Simulation summary

Q: What does HSE06 on r2SCAN geometries give for an O atom (bonded to 1 In and 2 Ga; 3.59 Å from the defect) at interstitial H (charge +1; as a hydroxyl; nearest metals Ga at 2.3 Å, Ga at 2.6 Å, In at 2.7 Å, Zn at 3.0 Å and Ga at 3.2 Å) in amorphous indium gallium zinc oxide with an atomic ratio of In:Ga:Zn = 1:4:1 (remark: such values missed their lab check; a learned potential made the glass)?
A: The oxygen-17 quadrupolar coupling C_Q is 5.13 MHz.